{"compound": "La6As2P3S", "space_group": "C2/m", "method": "r²SCAN+rVV10", "σ_abs/V for a small spherical nanoparticle in water at λ = 400–700 nm [μm²/μm³]": 10, "σ_abs/V for a small spherical nanoparticle in water at λ = 700–1350 nm [μm²/μm³]": 3.1}
{"compound": "Cu5AgZn2", "space_group": "Amm2", "method": "DFT (r2SCAN)", "L* (CIELAB colour)": 91, "redness (a*)": 0.00, "CIELAB b*": 13, "chroma C*": 13}
{"compound": "UTiCl6", "space_group": "C2/m", "method": "r²SCAN+U+rVV10", "electron effective mass [mₑ]": 1.30}
{"compound": "IrPtSn2", "space_group": "Pmma", "method": "DFT (r2SCAN)", "shear modulus of elasticity [GPa]": 55.7, "modulus of elasticity [GPa]": 149, "Poisson ratio": 0.34, "theoretical density [g/cm^3]": 13.1, "K [GPa]": 156, "universal elastic anisotropy (AU)": 1.5}
{"compound": "Fe5Ge3", "space_group": "Cmcm", "method": "DFT (r2SCAN)", "net magnetic moment μ [μB/atom]": 0.0, "expt.": "Fe5Ge3 (B8_2, P63/mmc): saturation moment per atom 1 μB (0 K)"}
{"compound": "Hf2Ni9Ga", "space_group": "P4/mmm", "method": "DFT (r2SCAN)", "⟨q_Bader⟩(Hf) [e]": 1.59, "⟨q_Bader⟩(Ni) [e]": -0.40, "⟨q_Bader⟩(Ga) [e]": 0.44}
{"compound": "Cu5ZnAl", "space_group": "Cmcm", "method": "DFT (r2SCAN)", "Zn-site Vzz [×10²¹ V/m²]": -4.99, "EFG asymmetry parameter η at the Zn site": 0.87, "Zn quadrupolar coupling magnitude [MHz]": 14.7, "highest NQR transition frequency for Zn [MHz]": 3.98, "Al-site Vzz [×10²¹ V/m²]": 3.31, "EFG asymmetry parameter η at the Al site": 0.26}
{"compound": "TiPdZn6", "space_group": "Amm2", "method": "DFT (r2SCAN)", "elastic tensor component C11 [GPa]": 208, "elastic tensor component C12 [GPa]": 97.9, "elastic tensor component C13 [GPa]": 60.4, "elastic tensor component C22 [GPa]": 123, "elastic tensor component C23 [GPa]": 105, "elastic tensor component C33 [GPa]": 174}
{"compound": "Li3BiMnO6", "space_group": "C2", "method": "r²SCAN+U", "Weiss temperature θW [K]": -44}
{"compound": "Sr2MgZn3Ge4", "space_group": "P-4m2", "method": "DFT (r2SCAN)", "Sr 4d contribution to N(EF) in states per eV per Sr atom": 0.16, "Zn 3d contribution to N(EF) in states per eV per Zn atom": 0.014, "Ge 4s contribution to N(EF) in states per eV per Ge atom": 0.038, "Ge 4p contribution to N(EF) in states per eV per Ge atom": 0.42}
{"compound": "K3ScSb2S6", "space_group": "C2/m", "method": "r²SCAN+rVV10", "mean atomic volume [Å3/atom]": 25}
{"compound": "C13H9Cl2N5OS2", "space_group": "P-1", "method": "r²SCAN+rVV10", "formation energy per atom [eV per atom]": 0.0}
{"compound": "Sr3Mg2In3", "space_group": "Cmcm", "method": "DFT (r2SCAN)", "interband imaginary permittivity ε″ at 0.5 eV": 55, "interband imaginary permittivity ε″ at 0.75 eV": 28, "interband imaginary permittivity ε″ at 1 eV": 23, "interband imaginary permittivity ε″ at 1.25 eV": 28, "interband imaginary permittivity ε″ at 1.5 eV": 22, "interband imaginary permittivity ε″ at 2 eV": 17}
{"compound": "Cs4(O2)6Br", "space_group": "Im-3", "method": "r²SCAN shifted to the HSE06 gap", "refractive index n (λ → ∞)": 1.94, "optical permittivity ε_opt": 3.75, "real part of the complex refractive index at 589 nm": 1.46, "photon energy hν at the 1 per micron onset of direct absorption [eV]": 1.31, "calculated onset–gap separation (E_onset − E_gap) [eV]": 0.00, "photon energy hν at the 10 per micron onset of direct absorption [eV]": 1.49}
{"compound": "K2Cu2NpS4", "space_group": "C2/m", "method": "DFT (r2SCAN)", "shortest Cu–S bond length [angstrom]": 2.32, "shortest Np–S bond length [angstrom]": 2.70, "shortest K–S bond length [angstrom]": 3.20}
{"compound": "IrPt3Si4", "space_group": "Pm", "method": "DFT (r2SCAN)", "number of 5d electrons per iridium atom in filled states": 8.1, "mean energy of the filled iridium 5d states measured from the Fermi level [eV]": -4.06, "number of 5d electrons per platinum atom in filled states": 8.9, "mean energy of the filled platinum 5d states measured from the Fermi level [eV]": -5.04, "number of 3p electrons per silicon atom in filled states": 2.7, "mean energy of the filled silicon 3p states measured from the Fermi level [eV]": -5.19}